First-principles data

At the r2SCAN level, La2Pd6BAs (space group R-3m) shows a real relative permittivity (n² − k²) at 633 nm of 1.2 and an imaginary part of the relative permittivity at 633 nm of 19. According to r²SCAN+rVV10, Sr2GaSbP (space group P21/m) has a real relative permittivity (n² − k²) at 633 nm of 6.3 and an imaginary part of the relative permittivity at 633 nm of 7.4.